DFT results

Calculations on SrRuPb2O6 in R-3 with r²SCAN yield a net spin moment of 0.20 μB/atom. With PBEsol+SOC, we obtain for inverse Heusler Co2NiGa a net spin moment of 0.76 μB/atom. Calculations on PrOF in P4/nmm with HSE06 yield a net spin moment of 0.67 μB/atom. Calculations on MnAlF5 in Immm (ε_biax = +2.4% in the (100) plane, all other strains zero) with PBEsol yield a net spin moment of 0.71 μB/atom. With HLE17, we obtain for CoW in Pm-3m (remark: not the ground state) a net spin moment of 1.21 μB/atom. With PBEsol, we obtain for Ti3MnFe2 in P4/mmm (at 4 GPa) a net spin moment of 0.05 μB/atom. With r2SCAN+rVV10, we obtain for ScTiFe2Re2 in Imm2 (remark: doubtful) a net spin moment of 0.69 μB/atom. With PBEsol+SOC, we obtain for Y2Co2Cu in Immm a net spin moment of 0.06 μB/atom. Calculations on GdGaO3 in R-3c with r2SCANh yield a net spin moment of 1.40 μB/atom. With r2SCAN+rVV10, we obtain for CdMnP in P4/nmm a net spin moment of 1.28 μB/atom. With PBEsol, we obtain for FeCo2PdN in P4/mmm a net spin moment of 1.19 μB/atom. Calculations on NiRu in Pm-3m (in the NiMn lattice) with HSE06 yield a net spin moment of 0.40 μB/atom.